Computed values

[r2SCAN meta-GGA] W (space group Im-3m), under a constant hydrostatic pressure of 8 GPa, in shear on (112) along [-1-11], other stresses relaxed, stress and strain counted from the hydrostatic state: lowest phonon frequency (over a small supercell's wavevectors without the translations, negative if imaginary, at 17.5% shear strain) = 2.67 THz
[r2SCAN meta-GGA] NiSi (space group Pnma), MnP-type structure, axes b < a < c, in biaxial tension in (010), equal strains in the plane, free along its normal: lowest phonon frequency (over a small supercell's wavevectors without the translations, negative if imaginary, at 2.5% biaxial strain) = 3.65 THz
[r2SCAN meta-GGA] Al (space group Fm-3m), in shear on (001) along [110], other stresses relaxed: lowest phonon frequency (over a small supercell's wavevectors without the translations, negative if imaginary, at 14% shear strain) = 2.62 THz, lowest phonon frequency (over a small supercell's wavevectors without the translations, negative if imaginary, at 17.5% shear strain) = 1.79 THz
[r2SCAN meta-GGA] SiC (space group P6_3mc), 4H polytype, in shear on (11-20) along [0001], other stresses relaxed: lowest phonon frequency (over a small supercell's wavevectors without the translations, negative if imaginary, at 21% shear strain) = 4.84 THz, lowest phonon frequency (over a small supercell's wavevectors without the translations, negative if imaginary, at 31.5% shear strain) = 3.18 THz